- thortveitite-type In2Si2O7, Ti substitutional on In (Ti_In), substitution level 1/8: MS0 net spin magnetization integrated over the cell 1 Bohr magnetons, largest atomic spin magnetic moment 0.898 Bohr magnetons
- double perovskite Ba2MgUO6, N substitutional on O (N_O), substitution level 1/18: vdW-DF2 net spin magnetization integrated over the cell 1 Bohr magnetons, largest atomic spin magnetic moment 0.304 Bohr magnetons
- NaAlP2S6 (Fdd2), neutral Na interstitial (Na_i), 40-atom supercell: HSE06 (remark: doubtful) net spin magnetization integrated over the cell 0.000 Bohr magnetons, largest atomic spin magnetic moment 0.000 Bohr magnetons
- Ni3AuC (Pm-3m), Ga substitutional on Au (Ga_Au), substitution level 1/8: MS-PBEl (remark: doubtful) net spin magnetization integrated over the cell 2.968 Bohr magnetons